## CoSi [P213], glide by [100] on the (001) slip plane, cut between adjacent atomic planes with a spacing of 1.28 Å
r²SCAN results
remark: not checked against measurements; this method probably overstates the magnetism
ideal shear strength (atoms relaxed only normal to the slip plane): 28.29 GPa

## GaRu [Pm-3m], 1/2[1-11](110) slip
r²SCAN results
remark: not checked against measurements; this method probably overstates the magnetism
ideal shear strength (atoms relaxed only normal to the slip plane): 10.33 GPa